DFT results

Q: What does r²SCAN+rVV10 give for ethanol adsorbed on amorphous Al2O3 with 7.2 OH/nm² (1.11 nm² of surface per supercell) (remark: one patch of a glass that a learned potential made; the slab has a lower form)?
A: The d_min(O_molecule–Al_surface) is 1.98 Å and the net Bader charge on the adsorbed molecule is 0.00 e.